First-principles data

| Formula | Space group | Method | Result |
|---|---|---|---|
| FePdNi intermetallic | Imm2 | EAM (force field) | lowest optical phonon at the zone centre (negative if imaginary) 131.7 cm⁻¹ |
| potassium cesium iodide KCs3I4 | Cmmm | DFT (PBEsol) | volume 53 Å³ per atom |
| cobalt nickel silicide CoNi2Si2 | I4/mmm | SevenNet-0 (machine-learned potential) | lowest optical phonon at the zone centre (negative if imaginary) -111.0 cm⁻¹ |
| KCdFBrCl | Cm | DFT (PBEsol) | volume 26 Å³ per atom |
| Li4SrCS | P-6m2 | DFT (PBEsol) | formation energy -0.2 eV per atom |
| Ir4Cu5Al3 intermetallic | P3m1 | MACE-MPA-0 (machine-learned potential) | formation energy -0.2 eV per atom |
| C38H22 | P21/c | DFT-LDA | calculated smallest direct gap 1.427 eV |
| barium zinc lead germanide Ba3Zn2Pb2Ge2 | Cm | DFT (r2SCAN) | mean distance from the Ge site to its 3 nearest neighbours 2.674 Å |